DFT results

With PBEsol, we obtain for helium hopping between interstitial positions in nickel (Ni) (Fm$\bar{3}$m) (path: the lowest for long-range travel) (remark: the same calculation in RPBE missed its lab check) a ΔV$_m$ (> 0 if the migration barrier rises under compression) of -0.2 Å^3, a biaxial strain sensitivity of the activation energy for migration, (111) plane, tension positive, signed minimum over orientations of -7 meV/%, a biaxial strain sensitivity of the activation energy for migration, (111) plane, tension positive, signed maximum over orientations of 13 meV/%, a minimum strain derivative of the migration barrier over orientations, uniaxial stress along [100] (tensile strain positive) of -1 meV/% and a (∂E$_m$/∂ε)_max over orientations, uniaxial stress along [100], tension positive of 4 meV/%.
With PBEsol, we obtain for Mo migration by the vacancy mechanism in theta-TaN (P-6m2) (path: the lowest for long-range travel within one plane, on Ta's site, paired with a vacancy of Ta) (remark: a rival form or path lies close; not checked against measurements) a ΔV$_m$ (> 0 if the migration barrier rises under compression) of 4.6 Å^3, a ∂E$_m$/∂ε$_{biax}$ in the (001) plane, tensile strain positive of -161 meV/%, a minimum strain derivative of the migration barrier over orientations, uniaxial stress along [100] (tensile strain positive) of -102 meV/% and a (∂E$_m$/∂ε)_max over orientations, uniaxial stress along [100], tension positive of 34 meV/%.
With HSE06, we obtain for nitrogen-vacancy-assisted migration of nitrogen-site fluorine in boron nitride (BN) (F$\bar{4}$3m) (path: the lowest for long-range travel, charge +3) (remark: the pair may not be bound; a rival form or path lies close; not checked against measurements) a ΔV$_m$ (> 0 if the migration barrier rises under compression) of 3.3 Å^3, a biaxial strain sensitivity of the activation energy for migration, (001) plane, tension positive, signed minimum over orientations of -371 meV/%, a biaxial strain sensitivity of the activation energy for migration, (001) plane, tension positive, signed maximum over orientations of 46 meV/%, a minimum strain derivative of the migration barrier over orientations, uniaxial stress along [110] (tensile strain positive) of -365 meV/% and a (∂E$_m$/∂ε)_max over orientations, uniaxial stress along [110], tension positive of 47 meV/%.
Calculations on tantalum hopping between interstitial positions in c-boron arsenide (path: the lowest for long-range travel, charge 0) with HSE06 (remark: a rival form or path lies close; not checked against measurements) yield a ΔV$_m$ (> 0 if the migration barrier rises under compression) of 7.7 Å^3, a biaxial strain sensitivity of the activation energy for migration, (001) plane, tension positive, signed minimum over orientations of -137 meV/%, a biaxial strain sensitivity of the activation energy for migration, (001) plane, tension positive, signed maximum over orientations of -89 meV/%, a minimum strain derivative of the migration barrier over orientations, uniaxial stress along [110] (tensile strain positive) of -207 meV/% and a (∂E$_m$/∂ε)_max over orientations, uniaxial stress along [110], tension positive of 115 meV/%.
With r²SCAN, we obtain for S migration by the vacancy mechanism in alpha-Al2O3 (R-3c) (path: the lowest for long-range travel within one plane, on O's site, paired with a vacancy of O, charge 0) (remark: a rival form or path lies close; a doubtful electronic state; not checked against measurements) a ΔV$_m$ (> 0 if the migration barrier rises under compression) of 4.7 Å^3, a ∂E$_m$/∂ε$_{biax}$ in the (001) plane, tensile strain positive of -159 meV/%, a minimum strain derivative of the migration barrier over orientations, uniaxial stress along [100] (tensile strain positive) of -85 meV/% and a (∂E$_m$/∂ε)_max over orientations, uniaxial stress along [100], tension positive of -40 meV/%.
Calculations on gold hopping between interstitial positions in cubic aluminum arsenide (path: the lowest for long-range travel, charge +1) with HSE06 (remark: a rival form or path lies close; not checked against measurements) yield a ΔV$_m$ (> 0 if the migration barrier rises under compression) of -3.5 Å^3, a ∂E$_m$/∂ε$_{biax}$ in the (001) plane, tensile strain positive of 17 meV/%, a minimum strain derivative of the migration barrier over orientations, uniaxial stress along [110] (tensile strain positive) of 6 meV/% and a (∂E$_m$/∂ε)_max over orientations, uniaxial stress along [110], tension positive of 11 meV/%.
With PBEsol, we obtain for silicon hopping between interstitial positions in calcium fluoride (CaF$_2$) (Fm$\bar{3}$m) (path: the lowest for long-range travel, charge 0) (remark: a rival form or path lies close; not checked against measurements) a ΔV$_m$ (> 0 if the migration barrier rises under compression) of 1.4 Å^3, a biaxial strain sensitivity of the activation energy for migration, (001) plane, tension positive, signed minimum over orientations of -77 meV/%, a biaxial strain sensitivity of the activation energy for migration, (001) plane, tension positive, signed maximum over orientations of 44 meV/%, a minimum strain derivative of the migration barrier over orientations, uniaxial stress along [110] (tensile strain positive) of -93 meV/% and a (∂E$_m$/∂ε)_max over orientations, uniaxial stress along [110], tension positive of 54 meV/%.
Calculations on Zr migration by the vacancy mechanism in W (Im-3m) (path: the lowest for long-range travel, on W's site, paired with a vacancy of W) with RPBE (remark: the same calculation in PBEsol missed its lab check) yield a ΔV$_m$ (> 0 if the migration barrier rises under compression) of 0.7 Å^3, a biaxial strain sensitivity of the activation energy for migration, (110) plane, tension positive, signed minimum over orientations of -72 meV/%, a biaxial strain sensitivity of the activation energy for migration, (110) plane, tension positive, signed maximum over orientations of 52 meV/%, a minimum strain derivative of the migration barrier over orientations, uniaxial stress along [100] (tensile strain positive) of -10 meV/% and a (∂E$_m$/∂ε)_max over orientations, uniaxial stress along [100], tension positive of 2 meV/%.
Calculations on oxygen-vacancy-assisted migration of oxygen-site sulfur in rock-salt magnesium oxide (path: the lowest for long-range travel, charge 0) with HSE06 (remark: a rival form or path lies close; not checked against measurements) yield a ΔV$_m$ (> 0 if the migration barrier rises under compression) of 8.4 Å^3, a biaxial strain sensitivity of the activation energy for migration, (001) plane, tension positive, signed minimum over orientations of -193 meV/%, a biaxial strain sensitivity of the activation energy for migration, (001) plane, tension positive, signed maximum over orientations of -82 meV/%, a minimum strain derivative of the migration barrier over orientations, uniaxial stress along [110] (tensile strain positive) of -206 meV/% and a (∂E$_m$/∂ε)_max over orientations, uniaxial stress along [110], tension positive of 22 meV/%.
With r²SCAN, we obtain for titanium hopping between interstitial positions in hafnon (hafnium silicate) (path: the lowest for long-range travel along one line, charge +4) (remark: depends on the cell's size; a rival form or path lies close; not checked against measurements) a ΔV$_m$ (> 0 if the migration barrier rises under compression) of 0.4 Å^3, a ∂E$_m$/∂ε$_{biax}$ in the (001) plane, tensile strain positive of -70 meV/%, a minimum strain derivative of the migration barrier over orientations, uniaxial stress along [100] (tensile strain positive) of -103 meV/% and a (∂E$_m$/∂ε)_max over orientations, uniaxial stress along [100], tension positive of 37 meV/%.
With RPBE, we obtain for tantalum-vacancy-assisted migration of tantalum-site zirconium in tantalum (Ta) (Im$\bar{3}$m) (path: the lowest for long-range travel) (remark: the same calculation in PBEsol missed its lab check) a ΔV$_m$ (> 0 if the migration barrier rises under compression) of 0.7 Å^3, a biaxial strain sensitivity of the activation energy for migration, (110) plane, tension positive, signed minimum over orientations of -29 meV/%, a biaxial strain sensitivity of the activation energy for migration, (110) plane, tension positive, signed maximum over orientations of 29 meV/%, a minimum strain derivative of the migration barrier over orientations, uniaxial stress along [100] (tensile strain positive) of -7 meV/% and a (∂E$_m$/∂ε)_max over orientations, uniaxial stress along [100], tension positive of 9 meV/%.
Calculations on Co migration by the interstitial mechanism in monoclinic ZrO2 (P21/c) (path: the lowest for long-range travel along one line, charge +2) with HSE06 (remark: a change of spin could lower the barrier; a rival form or path lies close; not checked against measurements) yield a ΔV$_m$ (> 0 if the migration barrier rises under compression) of 6.6 Å^3.
Calculations on antimony hopping between interstitial positions in rhombohedral lanthanum aluminate (R$\bar{3}$c) (path: the lowest for long-range travel, charge +3) with HSE06 (remark: rough, as the host's stress is far from linear; a rival form or path lies close; an unconfirmed saddle; not checked against measurements) yield a ΔV$_m$ (> 0 if the migration barrier rises under compression) of 6.2 Å^3, a ∂E$_m$/∂ε$_{biax}$ in the (001) plane, tensile strain positive of -130 meV/%, a minimum strain derivative of the migration barrier over orientations, uniaxial stress along [100] (tensile strain positive) of -89 meV/% and a (∂E$_m$/∂ε)_max over orientations, uniaxial stress along [100], tension positive of 44 meV/%.
Calculations on silicon-vacancy-assisted migration of silicon-site tellurium in zinc-blende silicon carbide (path: the lowest for long-range travel, charge +1) with DD-r2SCAN (remark: a rival form or path lies close; not checked against measurements) yield a ΔV$_m$ (> 0 if the migration barrier rises under compression) of 13.2 Å^3, a biaxial strain sensitivity of the activation energy for migration, (001) plane, tension positive, signed minimum over orientations of -376 meV/%, a biaxial strain sensitivity of the activation energy for migration, (001) plane, tension positive, signed maximum over orientations of -123 meV/%, a minimum strain derivative of the migration barrier over orientations, uniaxial stress along [110] (tensile strain positive) of -200 meV/% and a (∂E$_m$/∂ε)_max over orientations, uniaxial stress along [110], tension positive of -2 meV/%.